Relaxed structures from a DFT study of interstitial H near the interface of orthorhombic Hf0.5Zr0.5O2(100) on amorphous Al2O3

They can include metastable forms and reference structures, such as a clean host or a free molecule. Learned potentials proposed many of the starting structures, and made any amorphous part.

A periodic cell (Al54HHf25O181Zr25, charge +1), relaxed in r2SCAN:
286
Lattice="11.3069 0 0 0.0483 11.343 0 0 0 24.4208" pbc="T T T"
O 7.128 3.956 0.015
O 6.195 1.597 0.066
O 1.391 3.415 0.147
O 3.649 8.179 0.126
O 7.58 8.664 0.088
O 4.54 10.768 0.124
O 4.71 4.481 0.204
O 8.642 6.102 0.152
O 10.094 10.08 0.379
O 8.997 2.16 0.491
O 11.147 6.463 0.498
O 1.855 11.004 0.518
Zr 6.444 11.12 0.965
Zr 1.92 1.666 1.142
Zr 8.872 4.237 1.148
Zr 4.165 6.382 1.058
Zr 11.116 8.317 1.285
Hf 5.547 3.047 1.446
Hf 1.085 5.075 1.407
Hf 9.888 0.612 1.549
Hf 7.568 7.206 1.5
Hf 3.274 9.734 1.478
O 3.801 1.821 1.789
O 8.191 10.935 1.971
O 10.665 4.045 2.063
O 1.576 8.616 2.087
O 5.947 6.153 2.209
O 9.439 7.913 2.424
O 0.424 1.129 2.492
O 7.317 3.406 2.545
O 2.8 5.641 2.521
O 5.107 10.216 2.489
O 6.081 1.215 2.685
O 3.887 7.993 2.732
O 1.643 3.391 2.767
O 8.379 5.662 2.786
O 10.593 10.249 2.853
O 0.375 6.438 3.073
O 7.101 8.533 3.096
O 2.661 10.941 3.128
O 9.402 1.759 3.21
O 4.88 3.935 3.205
Zr 4.364 0.642 3.727
Zr 8.811 9.656 3.715
Zr 11.157 2.889 3.779
Zr 2.133 7.431 3.793
Zr 6.597 5.127 3.863
Hf 7.568 1.842 4.072
Hf 3.078 4.082 4.108
Hf 9.887 6.365 4.072
Hf 5.34 8.658 4.091
Hf 0.817 10.891 4.098
O 3.175 2.019 4.618
O 0.951 8.858 4.65
O 7.714 11.116 4.618
O 10.008 4.333 4.653
O 5.446 6.611 4.687
O 0.15 1.274 5.128
O 2.415 5.819 5.125
O 9.219 8.089 5.09
O 4.689 10.392 5.131
O 6.943 3.528 5.181
O 5.804 1.305 5.36
O 1.312 3.548 5.397
O 8.098 5.829 5.375
O 3.562 8.126 5.377
O 10.361 10.368 5.422
O 8.843 2.016 5.825
O 4.35 4.286 5.833
O 11.133 6.559 5.803
O 6.632 8.85 5.801
O 2.086 11.077 5.838
Zr 1.952 1.784 6.405
Zr 8.751 4.081 6.413
Zr 4.23 6.361 6.406
Zr 11.011 8.628 6.399
Zr 6.508 10.905 6.39
Hf 9.984 0.61 6.72
Hf 5.498 2.873 6.741
Hf 0.967 5.139 6.721
Hf 7.769 7.416 6.709
Hf 3.264 9.694 6.741
O 6.086 6.248 7.244
O 3.791 1.704 7.29
O 10.587 3.974 7.297
O 1.542 8.572 7.289
O 8.32 10.813 7.302
O 0.457 1.103 7.742
O 2.736 5.65 7.714
O 7.264 3.404 7.768
O 9.526 7.944 7.762
O 5.055 10.193 7.805
O 6.152 1.147 8.028
O 1.616 3.38 8.048
O 8.457 5.664 7.986
O 3.905 7.948 7.996
O 10.653 10.196 8.024
O 0.376 6.28 8.448
O 9.4 1.758 8.485
O 4.896 3.969 8.486
O 7.164 8.499 8.454
O 2.687 10.798 8.5
Zr 4.389 0.58 9.044
Zr 6.621 5.159 9.013
Zr 2.121 7.381 9.005
Zr 11.11 2.858 9.052
Zr 8.844 9.712 9.073
Hf 9.882 6.391 9.345
Hf 0.823 10.819 9.293
Hf 7.603 1.855 9.413
Hf 3.096 4.005 9.36
Hf 5.382 8.578 9.396
O 5.36 6.534 9.822
O 3.185 1.962 9.932
O 0.921 8.805 9.905
O 10.066 4.364 9.998
O 7.705 11.173 9.963
O 2.429 5.724 10.246
O 0.178 1.183 10.319
O 6.998 3.582 10.365
O 9.293 8.111 10.412
O 8.054 5.888 10.54
O 4.732 10.33 10.516
O 10.294 10.436 10.625
O 5.73 1.349 10.71
O 1.3 3.471 10.721
O 3.514 8.062 10.657
O 6.774 8.898 11.005
O 8.878 2.021 11.171
O 4.348 4.231 11.218
O 11.111 6.607 11.183
O 2.094 10.907 11.189
Zr 1.876 1.55 11.535
Zr 4.091 6.273 11.634
Zr 11.051 8.756 11.635
Zr 8.621 4.165 11.65
Zr 6.516 10.871 11.696
Hf 0.788 5.048 11.881
Hf 7.868 7.425 11.948
Hf 3.391 9.545 12.096
Hf 10.01 0.619 12.162
Hf 5.334 2.746 12.202
O 5.901 6.835 12.336
O 10.448 4.119 12.668
O 2.334 5.919 12.741
O 8.436 10.693 12.699
O 3.422 1.975 12.763
O 1.498 8.541 12.775
O 0.385 1.639 12.947
O 7.085 3.412 12.981
O 8.326 5.72 13.093
O 9.655 8.096 13.121
O 11.095 10.355 13.116
O 6.114 0.935 13.212
O 5.193 9.809 13.198
O 3.804 7.711 13.416
O 7.365 8.277 13.819
O 9.417 1.97 13.924
O 1.356 3.872 13.939
Al 5.611 7.817 13.876
O 2.857 10.468 13.88
Al 10.957 2.977 13.959
Al 2.096 7.172 14.027
O 4.402 3.816 14.123
Al 8.656 9.517 14.063
Al 2.888 2.904 14.185
Al 1.196 9.924 14.158
Al 7.899 2.718 14.362
O 0.284 6.382 14.486
Al 7.641 5.712 14.709
Al 10.125 7.336 14.71
Al 6.388 0.339 14.835
O 5.907 6.095 14.789
Al 4.199 9.975 14.983
Al 4.46 5.18 15.19
O 1.586 8.438 15.259
O 7.767 10.558 15.259
O 8.064 4.134 15.424
Al 0.948 4.974 15.409
O 2.751 5.843 15.368
O 10.014 9.036 15.412
O 6.976 1.817 15.51
O 5.225 8.531 15.481
O 2.375 2.108 15.569
O 10.789 3.879 15.614
O 0.77 11.001 15.604
O 8.843 6.601 15.702
O 5.054 11.333 15.807
Al 1.676 0.896 16.495
O 3.208 9.97 16.515
Al 10.985 10.024 16.53
Al 9.343 4.002 16.662
O 4.429 4.876 16.95
Al 2.217 8.636 16.897
Al 6.066 8.156 16.981
Al 8.174 10.3 16.955
Al 7.297 1.992 17.202
O 1.172 5.264 17.235
O 9.049 2.344 17.297
O 7.817 8.62 17.315
Al 2.924 5.686 17.442
O 6.581 6.465 17.424
O 9.783 10.916 17.426
Al 4.334 11.009 17.487
Al 8.431 6.84 17.595
H 10.768 7.822 17.591
O 0.462 1.345 17.744
O 0.648 9.104 17.731
O 7.266 0.293 17.76
O 3.094 7.407 17.769
O 2.792 0.643 17.864
Al 5.913 4.848 17.913
O 10.308 7.046 17.949
O 5.322 9.438 17.91
O 6.405 3.201 17.956
O 8.896 5.079 17.994
Al 10.095 1.213 18.172
Al 0.284 5.907 18.627
O 5.016 0.256 19.051
Al 1.633 1.064 19.155
O 3.042 5.382 19.3
Al 6.867 0.108 19.474
O 1.18 7.152 19.48
Al 0.369 8.734 19.527
Al 5 9.267 19.604
O 1.651 2.842 19.708
O 10.845 4.759 19.725
O 5.856 4.977 19.674
O 8.026 6.837 19.689
O 10.216 2.051 19.782
Al 3.092 7.256 19.774
O 3.211 9.231 19.84
Al 9.015 5.139 19.946
O 5.003 7.517 19.853
O 0.54 10.932 19.864
O 8.732 0.151 20.035
O 9.983 8.875 20.118
Al 3.028 3.886 20.219
O 4.43 2.846 20.285
O 8.129 3.684 20.294
Al 6.334 6.503 20.328
O 6.792 1.634 20.355
Al 0.068 3.213 20.393
Al 6.264 3.388 20.43
O 6.431 10.009 20.361
O 2.705 0.588 20.548
Al 4.417 1.1 20.47
Al 8.584 1.964 20.637
Al 10.188 10.611 20.673
Al 2.162 10.272 20.871
Al 8.99 7.697 21.143
O 0.997 8.957 21.194
O 9.341 5.977 21.552
O 3.094 7.16 21.805
O 2.517 4.282 21.915
O 5.017 0.317 21.971
O 7.81 8.721 22.01
O 0.211 2.751 22.097
O 6.47 6.269 22.056
Al 6.348 10.309 22.114
O 6.214 3.533 22.246
O 8.729 2.057 22.399
O 0.505 6.318 22.438
O 10.323 10.586 22.407
Al 0.33 8.067 22.522
O 2.897 10.113 22.483
Al 2.172 5.885 22.644
O 5.355 8.889 22.559
Al 3.662 8.537 22.828
Al 1.788 2.975 22.906
O 9.909 7.977 22.885
Al 6.655 7.777 23.102
Al 3.706 0.174 23.177
Al 10.071 5.976 23.297
O 2.76 1.62 23.384
Al 7.261 2.498 23.356
Al 10.182 2.453 23.421
Al 6.066 4.991 23.387
Al 8.872 9.584 23.418
O 7.459 10.873 23.39
O 10.048 4.207 23.766
Al 0.276 10.678 23.848
O 0.845 8.941 23.909
O 11.169 1.098 24.227
O 5.938 6.685 24.31
O 2.442 5.837 24.37

A periodic cell (Al54HHf25O181Zr25, charge -1), relaxed in r2SCAN:
286
Lattice="11.3069 0 0 0.0483 11.343 0 0 0 24.4208" pbc="T T T"
O 7.109 3.956 0.013
O 6.189 1.598 0.072
O 3.613 8.185 0.115
O 7.517 8.696 0.117
O 4.479 10.783 0.09
O 1.373 3.403 0.153
O 4.691 4.484 0.215
O 8.614 6.118 0.15
O 10.08 10.076 0.385
O 9.004 2.178 0.514
O 11.123 6.444 0.51
O 1.807 10.983 0.525
Zr 6.424 11.102 0.932
Zr 1.911 1.649 1.13
Zr 8.863 4.249 1.139
Zr 4.139 6.391 1.053
Zr 11.104 8.31 1.229
Hf 1.075 5.067 1.414
Hf 9.88 0.615 1.549
Hf 5.542 3.046 1.452
Hf 7.548 7.214 1.502
Hf 3.254 9.739 1.461
O 3.788 1.826 1.789
O 8.167 10.953 1.959
O 10.652 4.043 2.064
O 1.553 8.6 2.06
O 5.932 6.16 2.219
O 9.443 7.924 2.414
O 0.42 1.14 2.494
O 7.313 3.413 2.545
O 2.798 5.642 2.523
O 5.096 10.217 2.464
O 6.068 1.224 2.695
O 3.872 8.004 2.728
O 1.635 3.4 2.777
O 8.374 5.673 2.789
O 10.575 10.279 2.868
O 0.378 6.417 3.087
O 7.098 8.541 3.102
O 2.651 10.944 3.121
O 9.4 1.764 3.218
O 4.879 3.939 3.208
Zr 4.357 0.65 3.725
Zr 8.803 9.665 3.711
Zr 11.152 2.899 3.783
Zr 2.12 7.441 3.79
Zr 6.594 5.137 3.867
Hf 7.565 1.85 4.073
Hf 3.078 4.095 4.113
Hf 9.886 6.381 4.071
Hf 5.332 8.668 4.089
Hf 0.809 10.908 4.104
O 3.182 2.03 4.62
O 0.95 8.872 4.639
O 7.72 11.126 4.619
O 10.013 4.349 4.651
O 5.445 6.628 4.683
O 0.155 1.292 5.135
O 2.419 5.835 5.122
O 9.223 8.109 5.089
O 4.695 10.405 5.123
O 6.948 3.539 5.176
O 5.811 1.314 5.374
O 1.324 3.562 5.41
O 8.104 5.845 5.372
O 3.563 8.144 5.378
O 10.377 10.385 5.444
O 8.852 2.029 5.827
O 4.36 4.304 5.828
O 11.138 6.579 5.802
O 6.634 8.866 5.799
O 2.096 11.095 5.836
Zr 1.959 1.801 6.42
Zr 8.762 4.096 6.416
Zr 4.24 6.383 6.414
Zr 11.021 8.646 6.414
Zr 6.52 10.918 6.403
Hf 9.996 0.632 6.739
Hf 5.503 2.891 6.75
Hf 0.976 5.162 6.728
Hf 7.782 7.437 6.712
Hf 3.274 9.715 6.75
O 6.102 6.267 7.231
O 3.795 1.727 7.298
O 10.599 3.992 7.292
O 1.555 8.596 7.283
O 8.331 10.84 7.312
O 0.473 1.126 7.75
O 2.745 5.678 7.701
O 7.273 3.422 7.751
O 9.542 7.964 7.766
O 5.065 10.22 7.806
O 6.155 1.171 8.048
O 8.472 5.686 7.978
O 3.923 7.974 7.997
O 10.665 10.222 8.048
O 1.625 3.413 8.073
O 0.392 6.304 8.443
O 7.185 8.53 8.443
O 9.417 1.784 8.491
O 4.904 3.999 8.481
O 2.699 10.82 8.506
Zr 6.652 5.174 9.013
Zr 2.139 7.409 9.021
Zr 4.397 0.609 9.074
Zr 11.126 2.897 9.08
Zr 8.864 9.726 9.1
Hf 0.841 10.844 9.328
Hf 7.625 1.864 9.425
Hf 3.111 4.033 9.387
Hf 9.905 6.399 9.36
Hf 5.41 8.609 9.407
O 5.409 6.565 9.799
O 3.191 1.994 9.948
O 0.947 8.834 9.915
O 10.034 4.368 9.974
O 7.724 11.187 9.973
O 2.499 5.774 10.229
O 0.193 1.225 10.323
O 7.055 3.604 10.331
O 9.327 8.127 10.421
O 8.077 5.916 10.545
O 4.769 10.36 10.515
O 5.747 1.375 10.736
O 3.565 8.099 10.651
O 10.32 10.456 10.655
O 1.31 3.543 10.788
O 6.82 8.914 11.002
O 11.149 6.613 11.149
O 8.879 2.004 11.191
O 4.418 4.24 11.2
O 2.125 10.966 11.192
Zr 1.857 1.615 11.565
Zr 4.164 6.294 11.609
Zr 8.623 4.175 11.664
Zr 11.065 8.76 11.678
Zr 6.546 10.88 11.724
Hf 0.796 5.133 12.04
Hf 7.927 7.44 11.982
Hf 3.406 9.578 12.1
Hf 10.003 0.623 12.217
Hf 5.308 2.745 12.252
O 5.945 6.869 12.326
O 10.445 4.094 12.652
O 2.52 5.844 12.739
O 1.561 8.551 12.719
O 8.464 10.669 12.741
O 3.411 2.002 12.787
O 0.375 1.644 12.982
O 7.082 3.397 12.968
O 8.309 5.709 13.094
O 11.138 10.358 13.131
O 6.125 0.927 13.239
O 9.711 8.082 13.171
O 5.223 9.824 13.188
O 3.837 7.756 13.417
O 7.393 8.263 13.837
Al 5.639 7.822 13.881
O 2.875 10.46 13.898
O 9.409 1.993 13.954
Al 10.958 3.01 13.99
O 1.35 3.869 14.009
O 0.38 6.31 13.987
Al 2.144 7.16 13.962
Al 8.718 9.46 14.119
Al 2.878 2.925 14.232
O 4.4 3.827 14.151
Al 1.212 9.928 14.197
Al 7.882 2.741 14.378
Al 7.655 5.786 14.735
O 5.895 6.114 14.771
Al 6.407 0.318 14.863
Al 10.357 7.28 14.89
Al 4.217 9.949 14.996
Al 4.429 5.225 15.187
O 1.539 8.399 15.223
O 7.797 10.548 15.28
O 8.009 4.17 15.423
O 2.716 5.898 15.368
O 10.038 9.051 15.442
O 6.972 1.815 15.52
Al 0.858 5.159 15.453
O 5.288 8.543 15.484
O 2.455 1.999 15.554
O 10.733 3.983 15.577
O 8.862 6.636 15.729
O 0.777 10.963 15.654
O 5.067 11.302 15.826
H 11.251 6.612 16.166
Al 1.683 0.87 16.513
O 3.219 9.889 16.503
Al 9.308 4.052 16.639
Al 11.014 9.96 16.608
O 4.445 4.891 16.936
Al 2.18 8.582 16.903
Al 6.121 8.158 16.992
Al 8.23 10.312 16.973
Al 7.312 1.994 17.209
O 9.065 2.368 17.242
O 1.239 5.062 17.315
O 6.626 6.475 17.42
O 7.853 8.648 17.361
Al 2.929 5.622 17.518
O 9.831 10.934 17.464
Al 4.324 10.958 17.494
O 0.497 1.425 17.732
Al 8.543 6.891 17.663
O 7.323 0.303 17.779
O 3.065 7.358 17.777
O 0.702 9.12 17.807
O 2.77 0.563 17.883
Al 5.942 4.866 17.893
O 5.32 9.401 17.928
O 6.424 3.209 17.956
O 8.902 5.084 17.999
Al 10.134 1.263 18.126
O 10.285 7.1 18.373
Al 0.228 5.814 18.59
O 5.053 0.278 19
Al 1.64 1.076 19.183
O 3.136 5.345 19.339
Al 11.337 8.304 19.324
Al 6.885 0.088 19.483
O 1.21 6.968 19.503
Al 4.974 9.217 19.615
O 10.153 2.057 19.746
O 5.853 4.958 19.66
O 7.942 6.832 19.733
O 1.65 2.827 19.765
O 10.817 4.695 19.757
Al 3.044 7.236 19.765
O 3.201 9.2 19.843
Al 9.018 5.144 19.943
O 4.963 7.482 19.881
O 0.523 11.183 19.983
O 8.692 0.131 20.136
O 9.823 8.918 20.146
O 4.425 2.829 20.302
O 8.112 3.687 20.314
Al 3.027 3.871 20.255
Al 6.283 6.471 20.345
Al 4.442 1.076 20.437
O 6.765 1.628 20.362
Al 0.037 3.164 20.394
Al 6.253 3.381 20.415
O 6.391 9.994 20.358
O 2.759 0.543 20.526
Al 8.561 1.948 20.643
Al 2.041 10.237 20.749
Al 10.226 10.605 20.665
O 0.824 8.922 20.975
Al 8.887 7.706 21.126
O 9.307 6 21.555
O 3.03 7.168 21.818
O 2.489 4.284 21.945
O 5.004 0.299 21.966
O 7.738 8.72 22.048
O 0.173 2.733 22.109
O 6.404 6.267 22.081
Al 6.326 10.292 22.105
O 6.179 3.539 22.245
O 8.698 2.064 22.415
O 0.455 6.345 22.442
Al 0.264 8.106 22.413
O 2.773 10.096 22.422
O 10.305 10.568 22.419
Al 2.116 5.895 22.646
O 5.289 8.899 22.569
Al 3.584 8.552 22.806
Al 1.752 2.964 22.903
O 9.861 7.987 22.908
Al 3.636 0.142 23.098
Al 6.585 7.787 23.118
Al 7.218 2.506 23.334
Al 10.045 5.998 23.28
O 2.714 1.597 23.38
Al 10.154 2.458 23.427
Al 6.035 4.989 23.392
Al 8.85 9.584 23.41
O 7.432 10.877 23.388
O 10.023 4.221 23.761
O 0.817 8.929 23.833
Al 0.252 10.674 23.823
O 11.144 1.093 24.229
O 5.914 6.69 24.335
O 2.413 5.837 24.376

A periodic cell (Al54HHf25O181Zr25, net moment 1 μB), relaxed in r2SCAN:
286
Lattice="11.3069 0 0 0.0483 11.343 0 0 0 24.4208" pbc="T T T"
O 6.202 1.592 0.093
O 7.111 3.967 0.064
O 3.624 8.186 0.109
O 7.52 8.693 0.102
O 4.489 10.77 0.086
O 1.4 3.407 0.168
O 4.69 4.48 0.213
O 8.624 6.124 0.16
O 10.079 10.082 0.378
O 8.945 2.173 0.46
O 11.129 6.452 0.51
O 1.808 10.989 0.522
Zr 6.419 11.102 0.944
Zr 4.145 6.391 1.048
Zr 1.914 1.648 1.145
Zr 8.865 4.266 1.155
Zr 11.099 8.32 1.23
Hf 1.08 5.072 1.417
Hf 9.869 0.625 1.545
Hf 5.545 3.048 1.458
Hf 7.548 7.226 1.502
Hf 3.251 9.74 1.46
O 3.79 1.825 1.798
O 8.168 10.953 1.956
O 10.656 4.031 2.055
O 1.549 8.604 2.058
O 5.93 6.175 2.217
O 9.44 7.935 2.418
O 0.412 1.149 2.499
O 2.796 5.652 2.523
O 5.087 10.226 2.469
O 7.313 3.422 2.564
O 6.068 1.226 2.698
O 3.866 8.013 2.729
O 1.633 3.407 2.78
O 8.371 5.686 2.795
O 10.571 10.293 2.856
O 0.369 6.418 3.092
O 7.092 8.552 3.102
O 2.642 10.953 3.118
O 9.389 1.776 3.201
O 4.875 3.95 3.209
Zr 4.349 0.66 3.724
Zr 8.802 9.677 3.711
Zr 11.146 2.909 3.784
Zr 2.112 7.451 3.789
Zr 6.588 5.149 3.866
Hf 7.558 1.862 4.074
Hf 3.07 4.106 4.109
Hf 9.879 6.396 4.081
Hf 5.324 8.678 4.088
Hf 0.801 10.921 4.102
O 3.169 2.041 4.619
O 9.995 4.36 4.649
O 0.936 8.882 4.637
O 7.71 11.133 4.615
O 5.436 6.636 4.685
O 0.144 1.303 5.141
O 2.408 5.847 5.124
O 9.211 8.124 5.099
O 4.685 10.415 5.126
O 6.934 3.554 5.185
O 5.801 1.328 5.362
O 1.303 3.579 5.397
O 8.091 5.86 5.389
O 3.554 8.153 5.379
O 10.364 10.4 5.432
O 8.84 2.041 5.822
O 4.345 4.318 5.828
O 11.123 6.595 5.812
O 6.62 8.871 5.808
O 2.075 11.101 5.846
Zr 1.947 1.817 6.413
Zr 8.74 4.104 6.415
Zr 4.228 6.396 6.406
Zr 11.011 8.67 6.413
Zr 6.511 10.929 6.391
Hf 9.987 0.639 6.742
Hf 5.493 2.902 6.735
Hf 0.966 5.176 6.717
Hf 7.767 7.456 6.723
Hf 3.26 9.725 6.753
O 6.082 6.298 7.245
O 3.79 1.73 7.28
O 10.579 4.017 7.289
O 1.546 8.583 7.279
O 8.325 10.828 7.3
O 2.73 5.696 7.707
O 0.456 1.16 7.769
O 7.251 3.446 7.764
O 9.532 7.982 7.776
O 5.067 10.218 7.805
O 6.153 1.178 8.021
O 1.626 3.423 8.023
O 8.446 5.705 8.004
O 3.91 7.984 8.007
O 10.668 10.254 8.044
O 9.373 1.81 8.472
O 4.896 4.036 8.461
O 0.366 6.296 8.464
O 7.17 8.53 8.488
O 2.704 10.802 8.518
Zr 4.395 0.607 9.043
Zr 11.104 2.906 9.03
Zr 6.609 5.206 9.017
Zr 2.123 7.414 9.004
Zr 8.881 9.739 9.081
Hf 3.103 4.048 9.342
Hf 7.581 1.899 9.412
Hf 9.873 6.411 9.36
Hf 5.375 8.62 9.414
Hf 0.849 10.888 9.381
O 5.346 6.578 9.833
O 3.292 2.055 9.918
O 0.907 8.793 9.91
O 10.025 4.394 9.994
O 7.735 11.19 9.957
O 2.42 5.757 10.242
O 11.268 1.245 10.377
O 6.978 3.64 10.35
O 9.277 8.129 10.445
O 4.722 10.373 10.54
O 8.031 5.944 10.582
O 5.765 1.367 10.702
O 1.277 3.498 10.651
O 3.497 8.108 10.685
O 10.34 10.407 10.676
O 6.734 8.898 11.076
O 8.785 2.083 11.183
O 4.329 4.267 11.226
O 11.089 6.617 11.222
O 1.988 10.828 11.288
Zr 1.845 1.556 11.399
Zr 4.063 6.3 11.625
Zr 11.082 8.721 11.629
Zr 8.581 4.207 11.675
Zr 6.543 10.909 11.704
Hf 0.787 5.034 11.884
Hf 7.853 7.452 11.988
Hf 10.017 0.738 12.059
Hf 3.405 9.595 12.144
Hf 5.295 2.752 12.2
O 5.883 6.772 12.376
O 10.431 4.119 12.646
O 8.469 10.735 12.649
O 3.435 1.89 12.691
O 2.311 5.958 12.733
O 0.377 1.623 12.925
O 1.433 8.558 12.872
O 7.046 3.468 12.991
O 8.334 5.759 13.147
O 6.206 0.98 13.2
O 9.601 8.161 13.188
O 5.214 9.925 13.255
O 10.953 10.371 13.312
O 3.783 7.727 13.44
O 9.407 1.978 13.864
Al 10.959 2.959 13.93
O 1.351 3.868 13.86
O 2.857 10.434 13.944
Al 5.505 7.558 13.986
O 7.231 8.081 13.967
Al 9.328 9.869 13.989
Al 2.83 2.8 14.094
O 4.362 3.696 14.112
Al 2.075 7.153 14.082
Al 7.88 2.693 14.325
Al 1.202 9.895 14.261
O 0.285 6.367 14.505
H 7.345 8.857 14.543
Al 6.476 0.235 14.771
Al 7.66 5.68 14.782
O 5.869 5.929 14.827
Al 10.13 7.33 14.764
Al 4.248 9.935 15.001
Al 4.414 5.014 15.229
O 7.932 10.423 15.156
O 2.751 5.766 15.349
O 1.642 8.4 15.349
O 8.101 4.081 15.429
Al 0.968 4.929 15.401
O 7.084 1.696 15.48
O 2.285 2.105 15.522
O 5.236 8.44 15.523
O 10.181 9.01 15.472
O 10.815 3.827 15.587
O 0.803 10.956 15.694
O 8.883 6.58 15.76
O 5.171 11.256 15.807
Al 1.656 0.914 16.529
O 3.283 9.944 16.542
Al 9.385 3.915 16.675
Al 11.108 9.925 16.685
Al 8.266 10.224 16.92
O 4.408 4.784 16.983
Al 2.293 8.625 16.988
Al 6.083 8.09 17.05
Al 7.357 1.916 17.17
O 1.173 5.198 17.232
O 9.1 2.264 17.322
O 7.837 8.575 17.312
O 6.629 6.397 17.434
Al 2.923 5.621 17.509
O 9.845 10.833 17.462
Al 4.385 11.008 17.486
O 7.327 0.208 17.705
Al 8.562 6.843 17.675
O 2.827 0.668 17.844
O 0.465 1.346 17.788
O 6.467 3.166 17.847
O 3.154 7.341 17.786
Al 5.929 4.788 17.907
O 0.818 9.157 17.891
O 9.031 5.046 17.99
O 5.353 9.4 17.952
O 10.348 7.155 18.249
Al 10.104 1.127 18.289
Al 0.214 5.838 18.587
O 5.104 0.319 18.982
Al 1.668 1.082 19.177
O 3.135 5.328 19.327
Al 0.075 8.309 19.333
Al 6.922 0.087 19.428
O 1.238 6.965 19.49
Al 5.025 9.194 19.637
O 5.875 4.894 19.672
O 8.001 6.787 19.704
O 10.226 2.124 19.803
O 1.702 2.835 19.758
O 10.872 4.738 19.797
Al 3.082 7.214 19.78
O 8.839 0.182 19.934
O 5.022 7.453 19.872
O 3.246 9.177 19.858
Al 9.063 5.121 19.964
O 0.551 11.179 19.996
O 9.848 8.892 20.141
O 6.849 1.604 20.348
O 4.473 2.814 20.349
O 8.13 3.694 20.32
Al 3.08 3.864 20.264
Al 6.329 6.418 20.332
Al 4.465 1.062 20.433
Al 0.112 3.207 20.426
O 6.444 10.018 20.35
O 2.79 0.523 20.495
Al 6.295 3.349 20.502
Al 8.626 1.977 20.632
Al 2.072 10.227 20.747
Al 10.273 10.58 20.661
O 0.843 8.921 20.98
Al 8.916 7.691 21.143
O 9.322 5.988 21.572
O 3.056 7.164 21.808
O 2.538 4.293 21.948
O 5.016 0.291 21.959
O 7.752 8.703 22.034
O 0.235 2.767 22.135
O 6.433 6.237 22.072
Al 6.336 10.302 22.103
O 6.261 3.494 22.303
O 8.761 2.047 22.396
O 0.474 6.346 22.442
Al 0.282 8.105 22.422
O 2.79 10.098 22.42
O 10.297 10.572 22.409
O 5.305 8.892 22.536
Al 2.136 5.899 22.646
Al 3.603 8.554 22.802
Al 1.81 2.983 22.927
O 9.875 7.987 22.903
Al 3.654 0.142 23.101
Al 6.595 7.772 23.101
Al 10.062 5.999 23.297
O 2.742 1.598 23.388
Al 7.34 2.477 23.434
Al 10.197 2.471 23.415
Al 6.056 4.967 23.404
Al 8.851 9.585 23.409
O 7.447 10.879 23.376
O 10.031 4.224 23.774
O 0.821 8.941 23.835
Al 0.251 10.683 23.825
O 11.142 1.104 24.24
O 5.918 6.683 24.322
O 2.417 5.841 24.375
